With DD-r²SCAN, we obtain for substitutional F on the O site (FO) in HfO$_2$ (Pca2$_1$) (on O bonded to 3 Hf at 2.10 Å on average, magnetization 1 μB per cell at charge 0 and 0 μB per cell at charge -1, not the lowest-energy form at charge 0) (remark: one charge is never the lowest (negative U); such values missed their lab check) a Franck–Condon relaxation energy in charge state 0 after a vertical transition from charge state -1 of 1.43 eV, a Huang–Rhys factor for lattice relaxation after the charge-state change -1 → 0, evaluated in charge state 0 of 63, an effective vibrational quantum ħΩ at charge 0 along the generalized coordinate Q between charge states 0 and -1 of 19 meV, a Franck–Condon relaxation energy in charge state -1 after a vertical transition from charge state 0 of 1.02 eV, a Huang–Rhys factor for lattice relaxation after the charge-state change 0 → -1, evaluated in charge state -1 of 38 and an effective vibrational quantum ħΩ at charge -1 along the generalized coordinate Q between charge states 0 and -1 of 21 meV.